Task: estimate the DFT-r2SCAN result for interstitial O near the interface of SiO2 on Si3N4 (2.4 Å into the amorphous Si3N4 from interface 1, bonded to 2 Si at charge 0, bonded to 2 Si at charge -2) (remark: one site in one model; a metastable level in HSE06; the same calculation in HSE06 missed its lab check).
Answer: (0/-1) charge transition level above the VBM of amorphous Si3N4 1.48 eV and (-1/-2) charge transition level above the VBM of amorphous Si3N4 0.93 eV